Simulation summary

Calculations on Y3PdGa3Ge2 (space group P-62m) with r2SCAN yield an average Bader volume of Y of 15.9 Å3, an average Bader volume of Pd of 21.8 Å3, an average Bader volume of Ga of 18.9 Å3 and an average Bader volume of Ge of 26.2 Å3.
Calculations on the Nb-V-Ni compound NbVNi (space group Imma, no. 74) with r2SCAN yield a saturation magnetization of 0.22 T and a spin polarization at E_F of -1 %.
With r2SCAN, we obtain for the Au-Ga-Al compound Au7GaAl2 (space group C2/c, no. 15) an average net Bader charge per Au atom of -0.67 e, an average net Bader charge per Ga atom of 0.76 e and an average net Bader charge per Al atom of 1.97 e.
With r2SCAN, we obtain for Cs3Sr2PaO6 (cesium strontium protactinium oxide) (space group C2/m, no. 12) an energy offset between the first and second valence bands of 0.00 eV.
Calculations on C2H8Cl2N4O2Zn (space group P-1, no. 2) with HSE06 yield a calculated E_g of 6.45 eV.
With r2SCAN, we obtain for the Ca-Sc-Mg compound CaScMg (space group P4/nmm, no. 129) a scandium 3d occupation number per atom of 2.0 and a band center ε_3d − E_F of occupied Sc states of -0.90 eV.
Calculations on BaCo2Ga9 (space group P6/mmm) with r2SCAN yield a V/N of 17.5 Å³ per atom.
Calculations on LiTi3S6 (space group P-3m1) with r²SCAN+rVV10 yield a λ at the reflectance dip of 400 nm and a reflectivity at the bottom of the spectral dip of 25 %.
Calculations on calcium hydride fluoride (space group F-43m, no. 216) with r2SCAN yield a heat of formation of -2.44 eV per atom.
With r2SCAN, we obtain for Hf5Cu3 (space group P4/mmm) a cohesive energy including spin-orbit coupling of 5.35 eV per atom.
Calculations on monoclinic terbium oxyhydroxide with r2SCAN yield a heat of formation of -2.88 eV per atom.
With r2SCAN, we obtain for monoclinic cobalt monogermanide a PDOS(E_F) of cobalt 3d orbitals per eV per atom of Co of 0.72, a PDOS(E_F) of germanium 4s orbitals per eV per atom of Ge of 0.026 and a PDOS(E_F) of germanium 4p orbitals per eV per atom of Ge of 0.18.